Within DFT (LDA), ZrMoCN (space group P3m1) (shear strain of +4.5% between the [0001] and [11$\bar{2}$0] directions) is found to have a mean density of states in a window of roughly ±0.2 eV centred on E$_F$ of 0.697 states/eV per atom and a mean carrier speed at the Fermi energy of 3.210 10⁵ m/s.